DFT results

La3 Mg4 Rh4 (Immm); DFT-r2SCAN; enthalpy of formation -0.6 eV atom⁻¹
Sn2 Sr1 (Fd-3m); DFT-r2SCAN; enthalpy of formation -0.5 eV atom⁻¹
O9 P2 Sr1 V2 (Pnma); r2SCAN+U; enthalpy of formation -2.8 eV atom⁻¹
Br2 Ca2 Cu1 O2 (I4/mmm); r2SCAN+U+rVV10; enthalpy of formation -2.2 eV atom⁻¹
Ba2 Br8 Pu1 Rb1 (Pmmm); r2SCAN+rVV10; enthalpy of formation -2.2 eV atom⁻¹
Al1 Cr4 Li1 S8 (F-43m); DFT-r2SCAN; enthalpy of formation -1.2 eV atom⁻¹
ammoniated mercury (Hg(NH2)Cl) (Pmma); r2SCAN+rVV10; enthalpy of formation -0.5 eV atom⁻¹
Au1 La1 Sb1 (P63/mmc); r2SCAN+rVV10; enthalpy of formation -1.1 eV atom⁻¹
Cr1 Mg30 O32 Zn1 (P4/mmm); r2SCAN+U; enthalpy of formation -3.0 eV atom⁻¹
Bi1 C2 P1 Sc4 (P-6m2); DFT-r2SCAN; enthalpy of formation -0.9 eV atom⁻¹
cobalt phosphoselenide (CoPSe) (P21/c); DFT-r2SCAN; enthalpy of formation -0.5 eV atom⁻¹
RbMnNpO6 (P312); r2SCAN+U; enthalpy of formation -2.2 eV atom⁻¹
La2MnC2 (C2/m); DFT-r2SCAN; enthalpy of formation -0.2 eV atom⁻¹
C11H8N2 (Fdd2); r2SCAN+rVV10; enthalpy of formation 0.1 eV atom⁻¹
Ba1 Cu1 Mg1 Te3 (Cmcm); r2SCAN+rVV10; enthalpy of formation -1.0 eV atom⁻¹
Co2 Nb2 Pt1 (P4/mbm); DFT-r2SCAN; enthalpy of formation -0.3 eV atom⁻¹